First-principles data

Q: What does DFT-PBE give for wurtzite ZnSe [No. 186]?
A: The c33 is 112.2 GPa and the c44 is 22.55 GPa.

Task: estimate the SevenNet-l3i5 (machine-learned potential) result for PbGeHf2O6 [No. 123] (remark: without LO-TO splitting).
Answer: highest-frequency Γ mode without LO–TO splitting 811 cm^-1

Task: estimate the vdW-DF result for Li2Zn2GaSb [No. 160].
Answer: computed bandgap 0.00 eV

Q: What does PBE+D3(BJ) give for TaSnS2Se2 [P3m1]?
A: The E_f is -0.54 eV atom⁻¹.

Task: estimate the rVV10 result for Si2C3 [No. 166].
Answer: cell volume per atom 10.2 Å^3/atom

Task: estimate the DFT-PBEsol result for AgCuHg [No. 74].
Answer: cell volume per atom 16.8 Å^3/atom

Experiment gives unstrained MnRuAs (Fe2P type, P-62m) a saturation moment per atom of 1.3 μB.
Task: estimate the DFT (LDA) result for MnRuAs [No. 189] (-3% biaxial strain in the (0001) plane).
Answer: total magnetic moment per atom 1.21 Bohr magnetons per atom

Q: What does DFT-PBEsol give for Ge2Si [No. 156] (+1.5% biaxial strain in the (0001) plane)?
A: The ΔE vs. the undeformed cell is 5.487 meV atom⁻¹ and the mean in-plane normal stress in the tension-positive convention is 2.621 GPa.